DFT results

Calculations on rhombohedral CuTaF6 in R-3, #148 with r2SCAN+SOC (remark: The undoped crystal's own electrons and holes change the coefficient by 10 μV/K or more up to 10¹⁹ per cm³ at 900 K, and the second set's often at heavier doping and lower temperature too. Those values hang on the gap, and on giving electrons and holes the same relaxation time. r2SCAN usually makes a gap too narrow. HSE06 gives these bands a gap of 2.69 eV; The holes are so heavy that they may hop rather than move in bands, which the calculation assumes) yield an intrinsic charge-carrier density (ni, 600 K) of 4.2e+16 cm^-3 and an intrinsic charge-carrier density (ni, 900 K) of 3.5e+18 cm^-3.